DFT results

Compound	Case	Functional	Remark	g(E_F) for cation layer 1 [per eV per cation]	g(E_F) for cation layer 2 [per eV per cation]	g(E_F) for cation layer 3 [per eV per cation]	g(E_F) for cation layer 4 [per eV per cation]	g(E_F) for cation layer 5 [per eV per cation]	g(E_F) for cation layer 6 [per eV per cation]
Ru/o-ZrO₂/Ru stack in short circuit ((111)-oriented Pca2_1 film, (0001)-oriented metal)	6 cation planes thick, hcp Ru strained to fit the film, abrupt single-domain model, polarization counted from cubic fluorite, with 1/2 O removed and 1/2 N added for each outermost cation at its top interface, polarized away from the top interface, planes counted from the interface that the polarization points away from	r2SCAN+rVV10	not checked against measurements	0.076	0.0040	0.00025	0.00033	0.0056	0.12